amorphous oxide with a metal composition of In:Ga:Zn = 3:2:1, O atom (bonded to 2 In and 1 Ga; 3.66 Å from the defect) at an O vacancy (charge +2; the missing O was bonded to 2 In, 1 Ga and 1 Zn; nearest metals Ga at 2.0 Å, In at 2.1 Å, Zn at 2.2 Å, In at 2.2 Å and In at 3.4 Å) by r2SCAN (remark: such values missed their lab check; a learned potential made the glass) => ¹⁷O quadrupole coupling constant (C_Q) 5.23 MHz, EFG asymmetry parameter η 0.72
low quartz (SiO2), F_O-Zr_Si associate, charge 0, spin 1/2, about C1 symmetry, nucleus: O with 2 Si at 1.61 to 1.62 Å, 3.68 Å from the atom with the most spin by PBEsol on HSE06 geometries (remark: this charge is never the stable one) => Fermi contact hyperfine coupling a_iso of ¹⁷O -39.5 MHz, ¹⁷O anisotropic HFCC A_aniso (A∥ = A_iso + 2A_aniso) -6.25 MHz, oxygen-17 quadrupole coupling constant (QCC) -5.22 MHz, integrated spin magnetization in the atom's Voronoi volume 0.056 electrons
H2O2 oxidation of the Si–H bond of the Si model cluster SiH(SiH3)F–H in water, 3 additional explicit water molecules, 1 M etchant, stepwise oxidation by LC-ωPBE-D3(BJ)/SMD//B3LYP-D4 (remark: this method missed its lab check) => overall free-energy barrier ΔG‡ (25 °C, largest climb from the reactants or any earlier minimum) 130.6 kJ/mol, log10 of the pseudo-first-order Eyring rate constant per bond in s⁻¹ at 25 °C and 1 mol/L etchant -10.1
second transition state in the aqueous cleavage of the Si-O bond of Si(OSiH3)(OH)2-OH (a cluster model of SiO2) by F⁻ with NH4⁺, 3 further explicit waters, etchant at 1 mol/L, its parts already together, associative path; at this point: 2 H transfers by ωB97M-V/SMD//B3LYP-D4 => WBI of the Si–O bond to the leaving group 0.50, partial charge on the central Si from IAO population analysis 1.91 e, IAO charge on the leaving O -0.80 e
the reaction Ru(acac)2(CO)2* → Ru(acac)(CO)2* + acac* on Ru(0001) precovered with 12.6 Si per nm², 1.59 nm² cell, acac: acetylacetonate by r²SCAN+rVV10//rev-vdW-DF2 (remark: the same calculation in rev-vdW-DF2 missed its lab check on clean surfaces' barriers; the surface itself rearranges; an adsorbed state may be short-lived; the layer has a lower arrangement that the search missed; the search may have missed a lower arrangement of the layer; the path may rise further; only an estimate, as no saddle converged) => activation energy from the adsorbed reactant 0.83 eV
F at the [001] Σ13 (510) symmetric tilt grain boundary in bcc W, 1 solute atom per 0.77 nm² by PBEsol (remark: only its sign in r2SCAN was checked against measurements; the fracture surfaces are metastable) => Rice-Wang change in work of separation per solute atom, solute at its most stable site on either fracture surface (negative if embrittling) -3.46 eV
splitting of surface-bound H2O2 into 2 surface-bound OH fragments on the (110) face of molybdenum already carrying 2.7 CH2CHCH2 per square nanometer, slab area 1.12 × 10⁻¹⁴ cm² per cell by harmonic transition-state theory on optB88-vdW//rev-vdW-DF2 (remark: the same calculation in rev-vdW-DF2 missed its lab check on clean surfaces' barriers; no saddle, as the path falls straight to the products; may be too fast, as any rise to the separated fragments isn't counted; a reactant or product has no intact minimum) => log10 of the reverse rate constant in s⁻¹ at 300 °C, per site at unit coverages -30.7
amorphous oxide with a metal composition of In:Ga:Zn = 1:1:2, Zn atom (neighbours O at 1.90, 1.94 and 2.05 Å; H at 1.68 Å; nearest metal Zn at 2.74 Å; 1.68 Å from the defect) at an O vacancy holding two H (charge +2; as one H on metal and a hydroxyl; the missing O was bonded to 1 In, 1 Ga and 2 Zn; nearest metals Zn at 2.0 Å, Zn at 2.0 Å, In at 2.2 Å, Ga at 2.4 Å and Zn at 3.4 Å) by LAK ΔSCF on r²SCAN geometries (remark: not checked against measurements; a learned potential made the glass; without the cell's charged background, about 0.2 eV higher per unit of positive charge) => Zn 2p core-level shift (CLS) from the mean Zn binding energy in the pristine film 0.46 eV